{"compound": "Ba6Ge5N2", "space_group": "Pmmn", "system": "(010) surface, ending in Ge over Ba", "method": "r2SCAN meta-GGA", "work function Φ [eV]": 2.70}
{"compound": "Ag₄Sr₃Sb₄", "space_group": "Immm, orthorhombic", "system": "(0 0 1) facet, outermost layer SrSb₂, subsurface Sr", "method": "r2SCAN+rVV10", "work function Φ [eV]": 4.30}
{"compound": "AuLaSb₂", "space_group": "P4/nmm, tetragonal", "system": "(0 0 1) facet, outermost layer a half-occupied layer of Sb, subsurface La", "method": "r2SCAN+rVV10", "work function Φ [eV]": 4.89}
{"compound": "AlMnSi", "space_group": "I4mm, tetragonal", "system": "(0 0 1) facet, outermost layer Al, subsurface Mn", "method": "r2SCAN meta-GGA", "work function Φ [eV]": 3.04}
{"compound": "Ti₄Sr₄O₁₁", "space_group": "Amm2, orthorhombic", "system": "(0 1 1) facet, outermost layer a half-occupied layer of O, subsurface a half-occupied layer of O, Sr₂Ti₂O₂, O, 2 O and O", "method": "r2SCAN meta-GGA", "work function Φ [eV]": 3.26}
{"compound": "Mn₃NbP₆O₂₄", "space_group": "R3, rhombohedral", "system": "(101̄1) facet, outermost layer O (out of PO), subsurface O, P, 2 O (out of 3 O) and PO₂", "method": "r2SCAN meta-GGA", "remark": "The work function lies outside the usual range, so it may be wrong", "work function Φ [eV]": 9.08}
{"compound": "Bi₂Tl", "space_group": "P6/mmm, hexagonal", "system": "(101̄0) facet, outermost layer Tl, subsurface Bi", "method": "r2SCAN+rVV10", "work function Φ [eV]": 3.52}
{"compound": "Sc₄BS₃", "space_group": "Cmmm, orthorhombic", "system": "(2 0 1) facet, outermost layer Sc, subsurface Sc₂BS₃", "method": "r2SCAN meta-GGA", "work function Φ [eV]": 3.30}
{"compound": "fluorite-type cobalt disilicide", "system": "(1 1 1) facet, outermost layer Si, subsurface Co", "method": "r2SCAN meta-GGA", "work function Φ [eV]": 5.24, "measured": "CoSi2 (Fm-3m): work function = 4.55 eV (polycrystal)"}
{"compound": "Ba3InGaSn2", "space_group": "Imm2", "system": "(011) surface, ending in Ba over Sn and Ga", "method": "r2SCAN meta-GGA", "work function Φ [eV]": 2.35}
{"compound": "Ba13Bi11O36", "space_group": "P-1", "system": "(212) surface, ending in 2 O over 4 O", "method": "r2SCAN meta-GGA", "work function Φ [eV]": 4.67}
{"compound": "Sn₂ZnCdCu₄S₈", "space_group": "P4̄2m, tetragonal", "system": "(1 1 0) facet, outermost layer a half-occupied layer of Cu₄S₄, subsurface CdZnSn₂S₄", "method": "r2SCAN meta-GGA", "work function Φ [eV]": 5.48}
{"compound": "Eu3Al2P4", "space_group": "C2/c", "system": "(110) surface, ending in Eu over P", "method": "r2SCAN meta-GGA", "work function Φ [eV]": 2.37}
{"compound": "PbHgSr", "space_group": "P6₃mc, hexagonal", "system": "(0001) facet, outermost layer a half-occupied layer of Sr, subsurface Hg", "method": "r2SCAN meta-GGA", "work function Φ [eV]": 2.45}
{"compound": "Nb₃Ba₄O₁₂", "space_group": "P6₃mc, hexagonal", "system": "(101̄0) facet, outermost layer a half-occupied layer of O, subsurface Ba₃Nb₂O₃, 4 O, Ba₃Nb₂O₃, 6 O and Ba₂Nb₂O₂", "method": "r2SCAN meta-GGA", "work function Φ [eV]": 5.84}
{"compound": "Sr6FeIr2O12", "space_group": "C2/m", "system": "(110) surface, ending in half a plane of O over Sr, O and FeO", "method": "r2SCAN meta-GGA", "work function Φ [eV]": 3.35}